Crystal	System	Theory	Remark	Bader charge of Hf (ground state) [e]	Bader charge of Hf (with the core hole, counting its charge) [e]
bare (001) surface of monoclinic HfO2	surface Hf atom (bonded to 4 O, and to 2 O of the adsorbate; 0.7 Å below the adsorbate-free surface's top heavy atom) beside reacted hexafluoroacetylacetone (enol) (split into C5HF6O2 (on Hf and O) and H (on O)), adsorbate coverage of 0.95 per nm²	r2SCAN on r2SCAN+rVV10 geometries	the surface is metastable, as it has a lower form; other products may be lower	2.61	2.75